Relaxed structures from a DFT study of BH3 adsorbed on Mo(321) precovered with 7.2 Cl per nm²

They can include metastable forms and reference structures, such as a clean host or a free molecule. Learned potentials proposed many of the starting structures, and made any amorphous part.

A slab (BCl8H3Mo66), relaxed in rev-vdW-DF2 with the first 30 atoms held:
78
Lattice="9.9571 0 0 -1.9914 11.1768 0 0 0 22.5" pbc="T T F"
Mo 0 0 6
Mo 7.966 1.863 6
Mo 5.974 3.726 6
Mo 3.983 5.588 6
Mo 1.991 7.451 6
Mo 0 9.314 6
Mo 2.987 0.532 6.841
Mo 0.996 2.395 6.841
Mo 8.961 4.258 6.841
Mo 6.97 6.121 6.841
Mo 4.978 7.983 6.841
Mo 2.987 9.846 6.841
Mo 5.974 1.065 7.683
Mo 3.983 2.927 7.683
Mo 1.991 4.79 7.683
Mo 0 6.653 7.683
Mo 7.966 8.516 7.683
Mo 5.974 10.379 7.683
Mo 8.961 1.597 8.525
Mo 6.97 3.46 8.525
Mo 4.978 5.322 8.525
Mo 2.987 7.185 8.525
Mo 0.996 9.048 8.525
Mo -0.996 10.911 8.525
Mo 3.983 0.266 9.366
Mo 1.991 2.129 9.366
Mo 0 3.992 9.366
Mo 7.966 5.854 9.366
Mo 5.974 7.717 9.366
Mo 3.983 9.58 9.366
Mo 6.992 0.814 10.219
Mo 5.002 2.663 10.209
Mo 3.005 4.52 10.218
Mo 1.011 6.385 10.178
Mo -0.983 8.258 10.229
Mo 6.979 10.126 10.221
Mo 4.029 6.907 11.031
Mo 0.029 1.307 11.084
Mo 8.005 3.166 11.08
Mo 6.029 5.039 11.064
Mo 2.024 8.763 11.068
Mo 0.036 10.635 11.065
Mo 3.015 1.843 11.911
Mo 1.028 3.724 11.871
Mo -0.971 5.56 11.921
Mo 6.996 7.483 11.851
Mo 4.993 9.318 11.886
Mo 3.029 11.161 11.857
Mo 4.017 4.226 12.73
Mo 1.994 6.08 12.744
Mo -0.001 7.901 12.688
Mo 8.01 0.463 12.822
Mo 5.998 2.338 12.776
Mo 7.994 9.774 12.809
Mo 1.019 1.161 13.452
Mo 7.007 4.958 13.51
Mo 5.02 6.644 13.471
Mo 2.98 8.502 13.491
Mo 9.01 2.899 13.573
Mo 0.979 10.321 13.582
Mo 3.995 1.528 14.273
Mo 0.01 5.318 14.298
Mo 6.014 8.992 14.286
Mo 3.767 10.875 14.261
Mo 2.075 3.544 14.36
Mo 7.925 7.168 14.421
H 2.381 6.659 14.513
B 3.308 5.59 14.639
Cl 6.843 3.133 15.092
Cl -0.955 10.563 15.146
H 4.303 6.141 15.232
Cl 7.83 0.058 15.489
H 2.818 4.939 15.607
Cl 2.287 9.422 15.73
Cl 0.043 3.41 15.953
Cl -0.302 6.815 16.182
Cl 3.299 2.38 16.372
Cl 6.647 7.972 16.414

A slab (BCl8H3Mo66), relaxed in rev-vdW-DF2 with the first 30 atoms held:
78
Lattice="9.9571 0 0 -1.9914 11.1768 0 0 0 22.5" pbc="T T F"
Mo 0 0 6
Mo 7.966 1.863 6
Mo 5.974 3.726 6
Mo 3.983 5.588 6
Mo 1.991 7.451 6
Mo 0 9.314 6
Mo 2.987 0.532 6.841
Mo 0.996 2.395 6.841
Mo 8.961 4.258 6.841
Mo 6.97 6.121 6.841
Mo 4.978 7.983 6.841
Mo 2.987 9.846 6.841
Mo 5.974 1.065 7.683
Mo 3.983 2.927 7.683
Mo 1.991 4.79 7.683
Mo 0 6.653 7.683
Mo 7.966 8.516 7.683
Mo 5.974 10.379 7.683
Mo 8.961 1.597 8.525
Mo 6.97 3.46 8.525
Mo 4.978 5.322 8.525
Mo 2.987 7.185 8.525
Mo 0.996 9.048 8.525
Mo -0.996 10.911 8.525
Mo 3.983 0.266 9.366
Mo 1.991 2.129 9.366
Mo 0 3.992 9.366
Mo 7.966 5.854 9.366
Mo 5.974 7.717 9.366
Mo 3.983 9.58 9.366
Mo 6.985 0.801 10.227
Mo 4.998 2.662 10.204
Mo 2.999 4.534 10.234
Mo 1.014 6.383 10.199
Mo -0.982 8.266 10.235
Mo 6.985 10.105 10.18
Mo 0.043 1.305 11.045
Mo 8.01 3.182 11.074
Mo 6.01 5.036 11.073
Mo 4.015 6.897 11.069
Mo 2.03 8.76 11.076
Mo 0.031 10.638 11.056
Mo 4.993 0.002 11.84
Mo 6.985 7.445 11.845
Mo 3.02 1.85 11.898
Mo 1.019 3.742 11.878
Mo -0.967 5.58 11.883
Mo 5.016 9.28 11.913
Mo 8.002 0.466 12.681
Mo 4.015 4.192 12.719
Mo 0.027 7.934 12.71
Mo 5.972 2.316 12.795
Mo 1.963 6.059 12.815
Mo 7.988 9.805 12.824
Mo 1.008 1.188 13.499
Mo 8.973 2.911 13.473
Mo 6.997 4.873 13.491
Mo 3.014 8.615 13.475
Mo 4.983 6.595 13.582
Mo 1.021 10.386 13.554
Mo 3.973 1.585 14.291
Mo 7.916 7.099 14.28
Mo 5.946 9.061 14.311
Mo 3.964 10.847 14.314
Mo 1.957 3.425 14.387
Mo -0.018 5.324 14.364
H 7.891 9.77 14.705
B -0.967 10.531 14.867
Cl 7.064 3.041 15.13
Cl 2.928 6.787 15.095
H 0.598 0.523 15.239
H -0.535 10.004 15.86
Cl 6.052 7.168 15.985
Cl 2.082 10.902 15.979
Cl -0.461 7.009 16.138
Cl 3.679 3.112 16.158
Cl 5.482 10.562 16.218
Cl 0.59 3.981 16.348

A slab (BCl8H3Mo66), relaxed in rev-vdW-DF2 with the first 30 atoms held:
78
Lattice="9.9571 0 0 -1.9914 11.1768 0 0 0 22.5" pbc="T T F"
Mo 0 0 6
Mo 7.966 1.863 6
Mo 5.974 3.726 6
Mo 3.983 5.588 6
Mo 1.991 7.451 6
Mo 0 9.314 6
Mo 2.987 0.532 6.841
Mo 0.996 2.395 6.841
Mo 8.961 4.258 6.841
Mo 6.97 6.121 6.841
Mo 4.978 7.983 6.841
Mo 2.987 9.846 6.841
Mo 5.974 1.065 7.683
Mo 3.983 2.927 7.683
Mo 1.991 4.79 7.683
Mo 0 6.653 7.683
Mo 7.966 8.516 7.683
Mo 5.974 10.379 7.683
Mo 8.961 1.597 8.525
Mo 6.97 3.46 8.525
Mo 4.978 5.322 8.525
Mo 2.987 7.185 8.525
Mo 0.996 9.048 8.525
Mo -0.996 10.911 8.525
Mo 3.983 0.266 9.366
Mo 1.991 2.129 9.366
Mo 0 3.992 9.366
Mo 7.966 5.854 9.366
Mo 5.974 7.717 9.366
Mo 3.983 9.58 9.366
Mo 6.985 0.81 10.233
Mo 5.011 2.656 10.199
Mo 3.009 4.533 10.201
Mo 1.011 6.388 10.176
Mo -0.994 8.257 10.226
Mo 6.974 10.13 10.232
Mo 4.028 6.916 11.035
Mo 2.02 8.759 11.017
Mo 0.023 1.296 11.115
Mo 8.009 3.164 11.087
Mo 6.034 5.037 11.056
Mo 0.026 10.635 11.065
Mo 1.055 3.701 11.85
Mo 2.993 1.855 11.853
Mo -0.968 5.579 11.9
Mo 6.989 7.492 11.874
Mo 4.975 9.314 11.896
Mo 3.027 11.174 11.9
Mo 4.061 4.229 12.681
Mo 2.027 6.082 12.737
Mo 0.018 7.898 12.7
Mo 5.987 2.342 12.827
Mo 7.989 9.752 12.824
Mo 7.976 0.401 12.872
Mo 0.996 10.359 13.42
Mo 0.996 1.111 13.544
Mo 8.984 2.95 13.544
Mo 7.03 4.967 13.502
Mo 5.009 6.604 13.485
Mo 2.965 8.564 13.492
Mo 0.024 5.311 14.23
Mo 3.948 1.622 14.283
Mo 2.102 3.47 14.262
Mo 7.942 7.171 14.444
Mo 5.896 8.945 14.37
Mo 3.789 10.877 14.378
H 2.402 6.497 14.545
B 3.309 5.443 14.626
Cl 6.977 3.167 15.111
Cl -0.804 10.359 15.129
H 4.298 5.999 15.227
Cl 7.976 0.086 15.465
H 2.884 4.694 15.585
Cl 0.421 2.386 15.742
Cl 3.56 8.874 15.908
Cl -0.377 6.482 16.259
Cl 4.737 0.911 16.41
Cl 6.841 8.046 16.443

A slab (BCl8H3Mo66), relaxed in rev-vdW-DF2 with the first 30 atoms held:
78
Lattice="9.9571 0 0 -1.9914 11.1768 0 0 0 22.5" pbc="T T F"
Mo 0 0 6
Mo 7.966 1.863 6
Mo 5.974 3.726 6
Mo 3.983 5.588 6
Mo 1.991 7.451 6
Mo 0 9.314 6
Mo 2.987 0.532 6.841
Mo 0.996 2.395 6.841
Mo 8.961 4.258 6.841
Mo 6.97 6.121 6.841
Mo 4.978 7.983 6.841
Mo 2.987 9.846 6.841
Mo 5.974 1.065 7.683
Mo 3.983 2.927 7.683
Mo 1.991 4.79 7.683
Mo 0 6.653 7.683
Mo 7.966 8.516 7.683
Mo 5.974 10.379 7.683
Mo 8.961 1.597 8.525
Mo 6.97 3.46 8.525
Mo 4.978 5.322 8.525
Mo 2.987 7.185 8.525
Mo 0.996 9.048 8.525
Mo -0.996 10.911 8.525
Mo 3.983 0.266 9.366
Mo 1.991 2.129 9.366
Mo 0 3.992 9.366
Mo 7.966 5.854 9.366
Mo 5.974 7.717 9.366
Mo 3.983 9.58 9.366
Mo 6.981 0.814 10.222
Mo 5.008 2.657 10.204
Mo 3.004 4.531 10.212
Mo 1.01 6.383 10.179
Mo -0.988 8.262 10.228
Mo 6.977 10.126 10.221
Mo 4.032 6.905 11.029
Mo 0.016 1.298 11.08
Mo 8.008 3.163 11.092
Mo 6.031 5.04 11.063
Mo 2.023 8.765 11.061
Mo 0.031 10.635 11.06
Mo 2.998 1.836 11.849
Mo 5.01 0.001 11.921
Mo 1.038 3.715 11.871
Mo -0.97 5.569 11.919
Mo 6.988 7.486 11.852
Mo 4.99 9.323 11.885
Mo 4.045 4.216 12.695
Mo 0.009 7.911 12.687
Mo 7.992 0.453 12.835
Mo 5.982 2.342 12.809
Mo 2 6.071 12.767
Mo 7.997 9.765 12.811
Mo 1.02 1.115 13.44
Mo 3.003 8.506 13.438
Mo 7.019 4.967 13.501
Mo 4.996 6.631 13.489
Mo 9.009 2.912 13.574
Mo 0.982 10.325 13.597
Mo 3.893 1.658 14.327
Mo 2.111 3.412 14.274
Mo -0.013 5.356 14.291
Mo 5.963 9.014 14.28
Mo 3.763 10.856 14.341
Mo 7.933 7.17 14.429
B 3.323 5.452 14.648
H 2.292 6.357 14.627
Cl 6.956 3.155 15.087
Cl -0.943 10.549 15.166
H 4.271 6.057 15.253
Cl 7.914 0.066 15.439
H 2.99 4.63 15.574
Cl 2.185 9.207 15.636
Cl 0.233 3.418 15.946
Cl -0.377 6.765 16.234
Cl 4.793 1.088 16.427
Cl 6.606 7.972 16.39

A slab (BCl8H3Mo66), relaxed in rev-vdW-DF2 with the first 30 atoms held:
78
Lattice="9.9571 0 0 -1.9914 11.1768 0 0 0 22.5" pbc="T T F"
Mo 0 0 6
Mo 7.966 1.863 6
Mo 5.974 3.726 6
Mo 3.983 5.588 6
Mo 1.991 7.451 6
Mo 0 9.314 6
Mo 2.987 0.532 6.841
Mo 0.996 2.395 6.841
Mo 8.961 4.258 6.841
Mo 6.97 6.121 6.841
Mo 4.978 7.983 6.841
Mo 2.987 9.846 6.841
Mo 5.974 1.065 7.683
Mo 3.983 2.927 7.683
Mo 1.991 4.79 7.683
Mo 0 6.653 7.683
Mo 7.966 8.516 7.683
Mo 5.974 10.379 7.683
Mo 8.961 1.597 8.525
Mo 6.97 3.46 8.525
Mo 4.978 5.322 8.525
Mo 2.987 7.185 8.525
Mo 0.996 9.048 8.525
Mo -0.996 10.911 8.525
Mo 3.983 0.266 9.366
Mo 1.991 2.129 9.366
Mo 0 3.992 9.366
Mo 7.966 5.854 9.366
Mo 5.974 7.717 9.366
Mo 3.983 9.58 9.366
Mo 6.993 0.814 10.235
Mo 5.003 2.655 10.205
Mo 3.01 4.525 10.211
Mo 1.008 6.393 10.181
Mo -0.99 8.257 10.225
Mo 6.984 10.136 10.219
Mo 4.026 6.913 11.037
Mo 2.02 8.76 11.027
Mo 0.031 1.304 11.12
Mo 7.998 3.174 11.076
Mo 6.029 5.035 11.07
Mo 0.033 10.638 11.089
Mo 1.022 3.715 11.815
Mo 5.011 0.004 11.88
Mo 2.994 1.863 11.913
Mo -0.973 5.581 11.915
Mo 6.999 7.476 11.85
Mo 4.987 9.311 11.87
Mo 4.012 4.237 12.693
Mo 2.008 6.08 12.709
Mo 0.021 7.898 12.715
Mo 8 0.44 12.815
Mo 5.955 2.343 12.818
Mo 7.983 9.738 12.805
Mo 8.981 2.97 13.543
Mo 6.976 4.967 13.51
Mo 4.954 6.635 13.495
Mo 2.969 8.57 13.5
Mo 1 10.345 13.458
Mo 1.018 1.163 13.575
Mo 1.983 3.519 14.266
Mo 0.13 5.317 14.277
Mo 5.963 8.982 14.296
Mo 3.818 10.854 14.313
Mo 4.009 1.583 14.361
Mo 7.887 7.152 14.431
B 3.004 6.662 14.889
Cl 6.948 3.151 15.104
Cl -0.841 10.376 15.112
H 4.214 6.37 15.245
H 2.721 7.876 15.27
Cl 7.935 0.004 15.493
H 2.362 6.005 15.692
Cl 0.248 2.38 15.762
Cl 3.561 3.267 16.128
Cl -0.529 6.439 16.282
Cl 4.674 0.239 16.386
Cl 6.653 7.997 16.413

A slab (Cl8Mo66), relaxed in rev-vdW-DF2 with the first 30 atoms held:
74
Lattice="9.9571 0 0 -1.9914 11.1768 0 0 0 22.5" pbc="T T F"
Mo 0 0 6
Mo 7.966 1.863 6
Mo 5.974 3.726 6
Mo 3.983 5.588 6
Mo 1.991 7.451 6
Mo 0 9.314 6
Mo 2.987 0.532 6.841
Mo 0.996 2.395 6.841
Mo 8.961 4.258 6.841
Mo 6.97 6.121 6.841
Mo 4.978 7.983 6.841
Mo 2.987 9.846 6.841
Mo 5.974 1.065 7.683
Mo 3.983 2.927 7.683
Mo 1.991 4.79 7.683
Mo 0 6.653 7.683
Mo 7.966 8.516 7.683
Mo 5.974 10.379 7.683
Mo 8.961 1.597 8.525
Mo 6.97 3.46 8.525
Mo 4.978 5.322 8.525
Mo 2.987 7.185 8.525
Mo 0.996 9.048 8.525
Mo -0.996 10.911 8.525
Mo 3.983 0.266 9.366
Mo 1.991 2.129 9.366
Mo 0 3.992 9.366
Mo 7.966 5.854 9.366
Mo 5.974 7.717 9.366
Mo 3.983 9.58 9.366
Mo 6.999 0.816 10.22
Mo 5.01 2.659 10.204
Mo 3.008 4.515 10.221
Mo 1.018 6.394 10.195
Mo -0.985 8.261 10.22
Mo 6.98 10.127 10.226
Mo 4.028 6.902 11.047
Mo 0.036 1.307 11.088
Mo 8.007 3.167 11.088
Mo 6.026 5.03 11.061
Mo 2.021 8.761 11.064
Mo 0.033 10.635 11.069
Mo 1.019 3.735 11.842
Mo 3.023 1.848 11.907
Mo -0.979 5.569 11.92
Mo 6.978 7.476 11.859
Mo 4.982 9.332 11.881
Mo 3.027 11.169 11.863
Mo 4.006 4.243 12.709
Mo 0.012 7.895 12.697
Mo 8.012 0.471 12.835
Mo 5.988 2.338 12.775
Mo 1.995 6.059 12.767
Mo 8.011 9.761 12.797
Mo 1.04 1.196 13.481
Mo 6.973 4.97 13.508
Mo 4.99 6.657 13.455
Mo 2.994 8.456 13.452
Mo 9.005 2.928 13.556
Mo 0.981 10.322 13.585
Mo 4.005 1.562 14.278
Mo 1.991 3.449 14.327
Mo 0.064 5.327 14.297
Mo 5.989 8.973 14.266
Mo 3.743 10.882 14.261
Mo 7.898 7.163 14.417
Cl 6.903 3.138 15.092
Cl -0.958 10.564 15.139
Cl 7.834 0.033 15.463
Cl 2.276 9.371 15.673
Cl 0.137 3.505 16.048
Cl -0.348 6.83 16.169
Cl 3.46 2.802 16.264
Cl 6.525 7.868 16.387
